DFT results

[rigid-ion Morse (force field)] ordered Ba₀.₇₅Ca₀.₂₅O in Pm3̄m (remark: doubtful: the cell and its end members may not have kept one structure): excess enthalpy over a mechanical mixture of Fm3̄m BaO and Fm3̄m CaO = 122.3 meV/atom
[TM] ordered Ba₀.₅Ca₀.₅O in P4/mmm: excess enthalpy over a mechanical mixture of Fm3̄m BaO and Fm3̄m CaO = 187.5 meV/atom